DFT results

LaMg2TaN4 in P3121, temperature: 300 | Boltzmann equation in r2SCAN | isotropic average of the lattice thermal conductivity tensor at room temperature (Boltzmann transport, r2SCAN meta-GGA) 3.00 W m-1 K-1 | smallest eigenvalue of the κ_L tensor at room temperature (r2SCAN-BTE) 2.87 W m-1 K-1 | anisotropy factor κ_lat(max)/κ_lat(min) at room temperature from the BTE with the r2SCAN meta-GGA 1.13 | mean relative phonon linewidth at room temperature (r2SCAN) 2.3 % | off-diagonal share of the lattice thermal conductivity at room temperature from r2SCAN Boltzmann transport 15.17 %
TmOBr in R-3m, temperature: 300 | Boltzmann equation in r2SCAN+D4 | isotropic average of the lattice thermal conductivity tensor at room temperature (Boltzmann transport, r2SCAN meta-GGA) 11.68 W m-1 K-1 | mean fractional phonon linewidth ⟨Γ/ω⟩ at room temperature from vdW-corrected r²SCAN 1.0 % | off-diagonal share of the lattice thermal conductivity at room temperature from r2SCAN Boltzmann transport 1.00 %
RaTe3 in P-421m, temperature: 300 | Boltzmann equation in r2SCAN+rVV10 | isotropic average of the lattice thermal conductivity tensor at room temperature (Boltzmann transport, r2SCAN meta-GGA) 0.81 W m-1 K-1 | smallest eigenvalue of the κ_L tensor at room temperature (r2SCAN-BTE) 0.78 W m-1 K-1 | anisotropy factor κ_lat(max)/κ_lat(min) at room temperature from the BTE with the r2SCAN meta-GGA 1.15 | average phonon broadening relative to mode frequency at room temperature from the BTE with the r2SCAN functional 2.80 % | off-diagonal share of the lattice thermal conductivity at room temperature from r2SCAN Boltzmann transport 7.98 %
In2Al2GeTe4 in C2, temperature: 300 | Boltzmann equation in r2SCAN+rVV10 | isotropic average of the lattice thermal conductivity tensor at room temperature (Boltzmann transport, r2SCAN meta-GGA) 4.30 W m-1 K-1 | smallest eigenvalue of the κ_L tensor at room temperature (r2SCAN-BTE) 3.80 W m-1 K-1 | anisotropy factor κ_lat(max)/κ_lat(min) at room temperature from the BTE with the r2SCAN meta-GGA 1.29 | average phonon broadening relative to mode frequency at room temperature from the BTE with the r2SCAN functional 1.00 % | off-diagonal share of the lattice thermal conductivity at room temperature from r2SCAN Boltzmann transport 1.00 %
Cu2SiTe3 in Cmc21, temperature: 300 | Boltzmann equation in r2SCAN | isotropic average of the lattice thermal conductivity tensor at room temperature (Boltzmann transport, r2SCAN meta-GGA) 6.76 W m-1 K-1 | smallest eigenvalue of the κ_L tensor at room temperature (r2SCAN-BTE) 6.43 W m-1 K-1 | anisotropy factor κ_lat(max)/κ_lat(min) at room temperature from the BTE with the r2SCAN meta-GGA 1.09 | average phonon broadening relative to mode frequency at room temperature from the BTE with the r2SCAN functional 1.19 % | off-diagonal share of the lattice thermal conductivity at room temperature from r2SCAN Boltzmann transport 1.20 %
zinc-blende BeSe in F-43m, temperature: 300 | Boltzmann equation in r2SCAN+rVV10 | isotropic average of the lattice thermal conductivity tensor at room temperature (Boltzmann transport, r2SCAN meta-GGA) 105.32 W m-1 K-1 | smallest eigenvalue of the κ_L tensor at room temperature (r2SCAN-BTE) 105.32 W m-1 K-1 | anisotropy factor κ_lat(max)/κ_lat(min) at room temperature from the BTE with the r2SCAN meta-GGA 1.00 | mean fractional phonon linewidth ⟨Γ/ω⟩ at room temperature from vdW-corrected r²SCAN 0.2 % | off-diagonal share of the lattice thermal conductivity at room temperature from r2SCAN Boltzmann transport 0.35 %
Nb2SiTe4 in P21/c, temperature: 300 | Boltzmann equation in r2SCAN+rVV10 | isotropic average of the lattice thermal conductivity tensor at room temperature (Boltzmann transport, r2SCAN meta-GGA) 12.18 W m-1 K-1 | κ_lat along the lowest-conductivity axis (T = 300 K, r2SCAN+rVV10) 1.52 W m-1 K-1 | anisotropy factor κ_lat(max)/κ_lat(min) at room temperature from the BTE with the r2SCAN meta-GGA 11.94 | mean fractional phonon linewidth ⟨Γ/ω⟩ at room temperature from vdW-corrected r²SCAN 0.7 % | off-diagonal share of the lattice thermal conductivity at room temperature from r2SCAN Boltzmann transport 1.36 %
Ge3As4 in Pnma, temperature: 300 | Boltzmann equation in r2SCAN | isotropic average of the lattice thermal conductivity tensor at room temperature (Boltzmann transport, r2SCAN meta-GGA) 11.16 W m-1 K-1 | minimum over directions of the r2SCAN lattice thermal conductivity (LTC) at room temperature 1.98 W m-1 K-1 | lattice thermal conductivity anisotropy κ_max/κ_min at room temperature (r2SCAN) 13.2 | mean relative phonon linewidth at room temperature (r2SCAN) 0.4 % | off-diagonal share of the lattice thermal conductivity at room temperature from r2SCAN Boltzmann transport 0.48 %
CuAuGaAlTe4 in I-4, temperature: 300 | Boltzmann equation in r2SCAN+rVV10 | isotropic average of the lattice thermal conductivity tensor at room temperature (Boltzmann transport, r2SCAN meta-GGA) 1.64 W m-1 K-1 | smallest eigenvalue of the κ_L tensor at room temperature (r2SCAN-BTE) 1.26 W m-1 K-1 | anisotropy factor κ_lat(max)/κ_lat(min) at room temperature from the BTE with the r2SCAN meta-GGA 1.44 | average phonon broadening relative to mode frequency at room temperature from the BTE with the r2SCAN functional 3.46 % | off-diagonal share of the lattice thermal conductivity at room temperature from r2SCAN Boltzmann transport 5.73 %
LiGa2Al3O8 in P4332, temperature: 300 | Boltzmann equation in r2SCAN | isotropic average of the lattice thermal conductivity tensor at room temperature (Boltzmann transport, r2SCAN meta-GGA) 29.03 W m-1 K-1 | minimum over directions of the r2SCAN lattice thermal conductivity (LTC) at room temperature 29.0 W m-1 K-1 | anisotropy factor κ_lat(max)/κ_lat(min) at room temperature from the BTE with the r2SCAN meta-GGA 1.00 | average phonon broadening relative to mode frequency at room temperature from the BTE with the r2SCAN functional 0.79 % | off-diagonal share of the lattice thermal conductivity at room temperature from r2SCAN Boltzmann transport 3.17 %
LaMg2NbN4 in P3121, temperature: 300 | Boltzmann equation in r2SCAN | isotropic average of the lattice thermal conductivity tensor at room temperature (Boltzmann transport, r2SCAN meta-GGA) 2.61 W m-1 K-1 | smallest eigenvalue of the κ_L tensor at room temperature (r2SCAN-BTE) 2.45 W m-1 K-1 | anisotropy factor κ_lat(max)/κ_lat(min) at room temperature from the BTE with the r2SCAN meta-GGA 1.20 | mean relative phonon linewidth at room temperature (r2SCAN) 2.5 % | off-diagonal share of the lattice thermal conductivity at room temperature from r2SCAN Boltzmann transport 19.98 %
Si31C33 in P-43m, temperature: 300 | Boltzmann equation in r2SCAN | isotropic average of the lattice thermal conductivity tensor at room temperature (Boltzmann transport, r2SCAN meta-GGA) 267.16 W m-1 K-1 | smallest eigenvalue of the κ_L tensor at room temperature (r2SCAN-BTE) 267.16 W m-1 K-1 | anisotropy factor κ_lat(max)/κ_lat(min) at room temperature from the BTE with the r2SCAN meta-GGA 1.00 | average phonon broadening relative to mode frequency at room temperature from the BTE with the r2SCAN functional 0.14 %